Simulation summary

Q: What does DFT (PBE) give for cubic PdSe (Fm-3m)?
A: The mass density is 8.322 g cm⁻³, the mean nearest-neighbor separation is 2.645 angstrom, the unit-cell edge length a is 5.289 angstrom and the shortest interatomic distance involving Pd is 2.645 angstrom.
Experiment gives PdSe (P42/m) a density of 7.8 g/cm³.

Q: What does DFT (r2SCAN) give for rhombohedral Ge2SbTa (R3m)?
A: The mass density is 8.958 g cm⁻³, the mean nearest-neighbor separation is 2.646 angstrom, the unit-cell edge length a is 3.727 angstrom, the unit-cell edge length c is 20.71 angstrom and the average nearest-neighbor distance at the 7-coordinate Ta site is 2.767 angstrom.

Q: What does DFT (PBEsol) give for monoclinic FeHg13 (C2/m)?
A: The mass density is 13.70 g cm⁻³, the mean nearest-neighbor separation is 2.843 angstrom, the unit-cell edge length a is 12.59 angstrom, the b lattice parameter is 10.48 angstrom, the unit-cell edge length c is 5.394 angstrom and the lattice parameter β (conventional cell) is 114.9 degrees.

Q: What does DFT (PBEsol) give for NiPO3 (R3m)?
A: The mass density is 4.021 g cm⁻³, the mean nearest-neighbor separation is 1.718 angstrom and the unit-cell edge length a is 5.249 angstrom.

Q: What does DFT (PBEsol) give for tetragonal HgO4PdSr2 (P4/mmm)?
A: The mass density is 6.385 g cm⁻³, the mean nearest-neighbor separation is 2.133 angstrom, the unit-cell edge length a is 3.898 angstrom, the unit-cell edge length c is 9.352 angstrom and the average nearest-neighbor distance at the 8-coordinate Sr site is 2.764 angstrom.

Q: What does rev-vdW-DF2 give for hexagonal BInN2 (P-6m2)?
A: The mass density is 3.781 g cm⁻³, the mean nearest-neighbor separation is 1.870 angstrom, the unit-cell edge length a is 3.239 angstrom and the average nearest-neighbor distance at the 3-coordinate In site is 1.870 angstrom.

Q: What does DFT (PBEsol) give for hexagonal CSn (P63/mmc)?
A: The mass density is 6.959 g cm⁻³, the mean nearest-neighbor separation is 2.136 angstrom, the unit-cell edge length a is 3.700 angstrom, the unit-cell edge length c is 5.261 angstrom and the average nearest-neighbor distance at the 5-coordinate Sn site is 2.334 angstrom.

Task: estimate the DFT-LDA result for rhombohedral AuC2O6V (R-3).
Answer: mass density 5.977 g cm⁻³, mean nearest-neighbor separation 1.469 angstrom, unit-cell edge length a 4.777 angstrom, unit-cell edge length c 15.51 angstrom and average nearest-neighbor distance at the 6-coordinate V site 1.972 angstrom

Task: estimate the DFT (PBE) result for rhombohedral HgPbS2 (R3m).
Answer: mass density 6.238 g cm⁻³, mean nearest-neighbor separation 2.667 angstrom, unit-cell edge length a 4.291 angstrom and average nearest-neighbor distance at the 4-coordinate Hg site 2.616 angstrom

Task: estimate the DFT (PBEsol) result for orthorhombic ordered GeS0.75Se0.25 (Cmmm).
Answer: mass density 4.921 g cm⁻³, mean nearest-neighbor separation 2.679 angstrom, unit-cell edge length a 7.630 angstrom, b lattice parameter 10.79 angstrom, unit-cell edge length c 3.816 angstrom and average nearest-neighbor distance at the 6-coordinate Ge site 2.698 angstrom

Q: What does DFT (PBEsol) give for monoclinic AgAuPdSn (Pm)?
A: The mass density is 12.69 g cm⁻³, the mean nearest-neighbor separation is 2.823 angstrom, the unit-cell edge length a is 5.203 angstrom, the b lattice parameter is 4.623 angstrom, the unit-cell edge length c is 5.767 angstrom and the lattice parameter β (conventional cell) is 90.31 degrees.

Task: estimate the DFT (PBEsol) result for tetragonal BaO6SnSrTi (I-4).
Answer: mass density 6.233 g cm⁻³, mean nearest-neighbor separation 2.128 angstrom, unit-cell edge length a 5.676 angstrom, unit-cell edge length c 8.063 angstrom and average nearest-neighbor distance at the 6-coordinate Sn site 2.065 angstrom

Task: estimate the rev-vdW-DF2 result for trigonal ordered TiSe0.75Te1.25 (P3m1).
Answer: mass density 5.828 g cm⁻³, mean nearest-neighbor separation 2.678 angstrom, unit-cell edge length a 3.644 angstrom, unit-cell edge length c 26.43 angstrom and average nearest-neighbor distance at the 6-coordinate Ti site 2.711 angstrom

Task: estimate the DFT (PBEsol) result for tetragonal Ba2O6SnZr (P4/mmm).
Answer: mass density 6.735 g cm⁻³, mean nearest-neighbor separation 2.242 angstrom, unit-cell edge length a 5.857 angstrom, unit-cell edge length c 4.172 angstrom and average nearest-neighbor distance at the 5-coordinate Ba site 2.931 angstrom

Task: estimate the DFT (PBE) result for tetragonal HfO4V (I-4m2).
Answer: mass density 6.455 g cm⁻³, mean nearest-neighbor separation 1.967 angstrom, unit-cell edge length a 3.869 angstrom, unit-cell edge length c 10.09 angstrom and average nearest-neighbor distance at the 6-coordinate V site 1.960 angstrom

Task: estimate the DFT (PBEsol) result for CsLiTa2O6 (Fm-3m).
Answer: mass density 7.629 g cm⁻³, mean nearest-neighbor separation 2.178 angstrom, unit-cell edge length a 8.044 angstrom and average nearest-neighbor distance at the 12-coordinate Cs site 2.844 angstrom

Q: What does DFT (PBE) give for trigonal AuBr2ClNa2 (P3m1)?
A: The mass density is 4.744 g cm⁻³, the mean nearest-neighbor separation is 2.875 angstrom, the unit-cell edge length a is 4.259 angstrom, the unit-cell edge length c is 9.766 angstrom and the average nearest-neighbor distance at the 6-coordinate Au site is 2.883 angstrom.

Q: What does PBE+D3(BJ) give for trigonal Hf2Se6Ti (P-3m1)?
A: The mass density is 7.043 g cm⁻³, the mean nearest-neighbor separation is 2.630 angstrom, the unit-cell edge length a is 3.648 angstrom, the unit-cell edge length c is 17.98 angstrom and the average nearest-neighbor distance at the 6-coordinate Ti site is 2.578 angstrom.

Task: estimate the DFT (PBE) result for normal spinel Mg2O4Ti (Fd-3m).
Answer: mass density 3.527 g cm⁻³, mean nearest-neighbor separation 1.925 angstrom, unit-cell edge length a 8.455 angstrom and average nearest-neighbor distance at the 4-coordinate Ti site 1.854 angstrom
In the lab, it shows a density of 3.53 g/cm³ (298 K) and a = 8.45 Å (cubic spinel, ceramic, slowly cooled from 1000 C, X-ray diffraction).

Q: What does DFT (PBE) give for monoclinic GePtRuSi (P21)?
A: The mass density is 10.57 g cm⁻³, the mean nearest-neighbor separation is 2.369 angstrom, the unit-cell edge length a is 4.749 angstrom, the b lattice parameter is 5.094 angstrom, the lattice parameter β (conventional cell) is 92.23 degrees and the average nearest-neighbor distance at the 4-coordinate Ru site is 2.422 angstrom.

Task: estimate the DFT (r2SCAN) result for high quartz (O2Si).
Answer: mass density 2.433 g cm⁻³, mean nearest-neighbor separation 1.609 angstrom, unit-cell edge length c 5.544 angstrom and shortest interatomic distance involving Si 1.609 angstrom
Experiment gives it a density of 2.533 g/cm³ (high quartz (hexagonal, called α in source), high-temperature form) and a = 5, c = 5.5 Å (β-quartz).

Task: estimate the DFT-LDA result for Nb2O5 (I4/mmm).
Answer: mass density 3.416 g cm⁻³, mean nearest-neighbor separation 1.894 angstrom, unit-cell edge length a 5.196 angstrom, unit-cell edge length c 9.570 angstrom and average nearest-neighbor distance at the 5-coordinate Nb site 1.902 angstrom
As measured, Nb2O5 (phase not stated) has a density of 4.47 g/cm³ (theoretical (fully dense)).

Task: estimate the DFT (PBE) result for orthorhombic ordered Ta0.5Nb0.5N (Imm2).
Answer: mass density 11.46 g cm⁻³ and mean nearest-neighbor separation 2.235 angstrom

Q: What does DFT (PBE) give for AgBiS2 (R-3m)?
A: The mass density is 7.011 g cm⁻³, the mean nearest-neighbor separation is 2.811 angstrom, the unit-cell edge length a is 4.047 angstrom, the unit-cell edge length c is 19.08 angstrom and the average nearest-neighbor distance at the 6-coordinate Ag site is 2.796 angstrom.
Experimentally, AgBiS2 (R-3m) has a = 4.07, c = 19.06 Å (β, matildite). Experimentally, AgBiS2 (phase not stated) has a density of 7.02 g/cm³ (300 K, X-ray density).

Q: What does DFT (PBEsol) give for orthorhombic BiPb11 (Pmm2)?
A: The mass density is 11.56 g cm⁻³.

Task: estimate the PBE+D3(BJ) result for 6H-SiC (P63mc).
Answer: mass density 3.239 g cm⁻³, mean nearest-neighbor separation 1.882 angstrom, unit-cell edge length a 3.073 angstrom, unit-cell edge length c 15.08 angstrom and shortest interatomic distance involving Si 1.881 angstrom
In the lab, SiC (P63mc) shows a density of 3.2 g/cm³ (α (6H)) and a = 3.09, c = 15.12 Å (6H).

Q: What does DFT (PBEsol) give for hexagonal CoNb4S8 (P63/mmc)?
A: The mass density is 5.344 g cm⁻³, the mean nearest-neighbor separation is 2.358 angstrom, the unit-cell edge length a is 6.565 angstrom, the unit-cell edge length c is 11.44 angstrom and the average nearest-neighbor distance at the 6-coordinate Co site is 2.291 angstrom.

Task: estimate the DFT (PBEsol) result for tetragonal ordered ZnTa0.5Nb1.5Ge2Sb (I4mm).
Answer: mass density 8.681 g cm⁻³, mean nearest-neighbor separation 2.694 angstrom, unit-cell edge length a 5.103 angstrom, unit-cell edge length c 16.52 angstrom and average nearest-neighbor distance at the 17-coordinate Zn site 3.261 angstrom

Task: estimate the PBE+D3(BJ) result for monoclinic HfSe5Te3W3 (Pm).
Answer: mass density 9.365 g cm⁻³, mean nearest-neighbor separation 2.603 angstrom, unit-cell edge length a 5.989 angstrom, b lattice parameter 3.434 angstrom, unit-cell edge length c 13.00 angstrom and lattice parameter β (conventional cell) 90.37 degrees

Task: estimate the PBE+D3(BJ) result for rhombohedral AsGaSe2Te (R3m).
Answer: mass density 6.069 g cm⁻³, mean nearest-neighbor separation 2.684 angstrom, unit-cell edge length a 3.857 angstrom, unit-cell edge length c 27.40 angstrom and average nearest-neighbor distance at the 6-coordinate As site 2.729 angstrom

Task: estimate the DFT (PBE) result for cubic AsTi (Fm-3m) (-1.5% (001) biaxial strain).
Answer: mass density 5.990 g cm⁻³, mean nearest-neighbor separation 2.556 angstrom, minimum first-shell distance around As 2.556 angstrom, longest As bond length in the first coordination shell 2.605 angstrom and strain perpendicular to the (001) plane 0.413 %

Q: What does DFT-LDA give for orthorhombic CdNiPd2 (Pmm2)?
A: The mass density is 11.33 g cm⁻³, the mean nearest-neighbor separation is 2.654 angstrom, the unit-cell edge length a is 2.765 angstrom, the b lattice parameter is 4.367 angstrom, the unit-cell edge length c is 4.658 angstrom and the average nearest-neighbor distance at the 12-coordinate Cd site is 2.719 angstrom.